Simulation summary

## ordered Ge$_{0.5}$SiSn$_{0.5}$PbC$_{2}$ [P1, #1]
mBEEF results
E$_{f}$: 0.7 eV/atom

## RbLiMgCl$_{4}$ [I4mm, #107]
PBEsol results
volume per atom: 27 Å^3/atom

## La2ZnO4 [I4/mmm]
PBEsol results
bulk modulus: 136 GPa

## In$_{2}$Te [Cmcm, #63], -1% biaxial strain in the (100) plane
HSE06 results
near-Fermi-level density of states (DOS, window half-width ≈ 0.2 eV): 0.302 states/eV per atom
strain energy: 0.956 meV per atom
average in-plane stress (σ$_{xx}$ + σ$_{yy}$)/2 (tensile > 0): -0.480 GPa